Simulation summary

## Ga DB backed by three N atoms near the interface of SiO$_{2}$ with the polar faces of Al$_{0.25}$Ga$_{0.75}$N, 0.6 Å into the Al0.25Ga0.75N from interface 1, the metal face, (0001), of Al0.25Ga0.75N against SiO2, total charge 0, reaction: among the atoms of Ga-H + H′2, a step that breaks Ga-H and H-H and forms Ga-O and H-H
r2SCAN results
remark: one path at one site in one model; the H2 is bound to the site; the products have a lower arrangement; not checked against measurements
energy of the final state relative to the neutral passivated site alone and H2 in the gas: 0.23 eV